First-principles data

We ran PET-OMat-S (machine-learned potential) on CaCo6Hf4Mg3 (space group Pm) and found that its G_Hill is 35.34 GPa, its polycrystalline Young's modulus (Hill) is 94.56 GPa, its Poisson's ratio ν_H in the Hill approximation is 0.338, its aggregate compressional wave velocity V_P is 4.160 km/s, its transverse elastic wave velocity in the polycrystal is 2.059 km/s and its Debye characteristic temperature from elastic data is 268.7 K.

We ran PBEsol on ClLaO4Sb2 (space group P4/mmm) and found that its G_Hill is 33.56 GPa, its polycrystalline Young's modulus (Hill) is 88.18 GPa, its elastic stiffness constant C11 is 175.2 GPa, its elastic stiffness constant C12 is 82.41 GPa and its elastic stiffness constant C13 is 35.05 GPa.

We ran r²SCAN on Al2GaSb3 (space group P3m1) and found that its G_Hill is 32.96 GPa, its polycrystalline Young's modulus (Hill) is 82.46 GPa, its elastic stiffness constant C11 is 104.6 GPa, its elastic stiffness constant C12 is 33.56 GPa and its elastic stiffness constant C13 is 27.21 GPa.

When CuFe3Si4 (space group R3) is calculated with PET-OMat-S (machine-learned potential), the G_Hill is 104.4 GPa, the polycrystalline Young's modulus (Hill) is 266.4 GPa, the elastic stiffness constant C11 is 354.6 GPa, the elastic stiffness constant C12 is 123.6 GPa, the elastic stiffness constant C13 is 113.2 GPa and the elastic stiffness constant C33 is 370.3 GPa.

We ran PET-MAD-S 1.6 (machine-learned potential) on Ga2LaPt (space group Cmcm) and found that its G_Hill is 21.47 GPa, its polycrystalline Young's modulus (Hill) is 58.86 GPa, its Poisson's ratio ν_H in the Hill approximation is 0.371, its aggregate compressional wave velocity V_P is 3.381 km/s, its transverse elastic wave velocity in the polycrystal is 1.531 km/s and its Debye characteristic temperature from elastic data is 184.9 K.

We ran SevenNet-l3i5 (machine-learned potential) on Sr2ReCdO6 (space group Fm-3m) and found that its G_Hill is 17.43 GPa, its polycrystalline Young's modulus (Hill) is 49.99 GPa, its elastic stiffness constant C11 is 206.2 GPa, its elastic stiffness constant C12 is 86.33 GPa, its elastic stiffness constant C44 is 5.00 GPa and its Poisson's ratio ν_H in the Hill approximation is 0.434.

When GaIn2PSb2 (space group I-4m2) is calculated with MACE-MPA-0 (machine-learned potential), the G_Hill is 22.17 GPa, the polycrystalline Young's modulus (Hill) is 57.91 GPa, the elastic stiffness constant C11 is 84.74 GPa, the elastic stiffness constant C12 is 23.16 GPa, the elastic stiffness constant C13 is 40.92 GPa and the elastic stiffness constant C33 is 67.53 GPa.

We ran r2SCAN+rVV10 on CoTaTe5 (space group Cmcm) and found that its G_Hill is 21.86 GPa, its polycrystalline Young's modulus (Hill) is 55.78 GPa and its Poisson's ratio ν_H in the Hill approximation is 0.276.

When Mo7Ru (space group Im-3m) (lattice fixed to that of V7Ru) is calculated with MACE-MPA-0 (machine-learned potential), the G_Hill is 120.4 GPa, the polycrystalline Young's modulus (Hill) is 334.6 GPa, the elastic stiffness constant C11 is 636.5 GPa, the elastic stiffness constant C12 is 435.0 GPa, the elastic stiffness constant C44 is 135.7 GPa and the Poisson's ratio ν_H in the Hill approximation is 0.389.

We ran MACE-MPA-0 (machine-learned potential) on KLa2NbO6 (space group R3) and found that its G_Hill is 33.79 GPa, its polycrystalline Young's modulus (Hill) is 88.06 GPa, its elastic stiffness constant C11 is 158.3 GPa, its elastic stiffness constant C12 is 84.50 GPa, its elastic stiffness constant C13 is 36.15 GPa and its elastic stiffness constant C33 is 89.90 GPa.

When BaCaSn2O6 (space group P4/mmm) is calculated with rigid-ion Morse (force field), the G_Hill is 89.57 GPa, the polycrystalline Young's modulus (Hill) is 225.5 GPa, the elastic stiffness constant C11 is 283.0 GPa, the elastic stiffness constant C12 is 96.57 GPa, the elastic stiffness constant C13 is 89.28 GPa and the elastic stiffness constant C33 is 286.3 GPa.

We ran MACE-MPA-0 (machine-learned potential) on Pd4Si4Zr3 (space group Immm) and found that its G_Hill is 79.01 GPa, its polycrystalline Young's modulus (Hill) is 204.0 GPa, its Poisson's ratio ν_H in the Hill approximation is 0.291, its aggregate compressional wave velocity V_P is 5.970 km/s, its transverse elastic wave velocity in the polycrystal is 3.243 km/s and its Debye characteristic temperature from elastic data is 424.8 K.